Computed values

Task: estimate the OFR2 result for In₄AlPAs₄ [I4̄m2, No. 119].
Answer: hole mass (harmonic mean over directions) 0.077 m_e

Q: What does r²SCAN give for RbInS₂ [R3̄m, No. 166] (remark: doubtful)?
A: The hole mass (harmonic mean over directions) is 0.716 m_e.

Task: estimate the GGA-PBEsol result for Pb2GeSe4 [Ama2].
Answer: hole mass (harmonic mean over directions) 0.510 m_e

Task: estimate the HSE result for K2PdF3Br [Amm2] (remark: doubtful).
Answer: hole mass (harmonic mean over directions) 1.501 m_e

Task: estimate the AM05 result for SrAgAuSnS₄ [C2, No. 5].
Answer: hole mass (harmonic mean over directions) 0.380 m_e and energy of mixing from SrAu2SnS4 and SrAg2SnS4 in the I222 structure 2.715 meV/atom

Q: What does r2SCAN+D3(BJ) give for a sheet of orthorhombic SiP2 [Pnma] (2 layers)?
A: The hole mass (harmonic mean over directions) is 5.704 m_e.

Q: What does DFT-LDA give for Li₂ZnSiS₂Te₂ [C2, No. 5]?
A: The hole mass (harmonic mean over directions) is 1.095 m_e.

Q: What does r²SCAN give for Ga₄TeSe₂S [Pm, No. 6]?
A: The hole mass (harmonic mean over directions) is 0.350 m_e.

Task: estimate the optB86b-vdW result for Th₂S₂SeH₂ [R3̄m, No. 166] (remark: doubtful).
Answer: hole mass (harmonic mean over directions) 1.106 m_e

Task: estimate the rev-vdW-DF2 result for Ga₂Te₅ [Cmc2₁, No. 36] (remark: doubtful).
Answer: hole mass (harmonic mean over directions) 0.307 m_e

Q: What does MS1 give for SrAlGaS₄ [I222, No. 23]?
A: The hole mass (harmonic mean over directions) is 0.952 m_e and the energy of mixing from SrAl2S4 and SrGa2S4 in the I422 structure is 0.236 meV/atom.

Task: estimate the r²SCAN result for Sc₂AlInN₄ [Pm, No. 6] (remark: doubtful).
Answer: hole mass (harmonic mean over directions) 2.096 m_e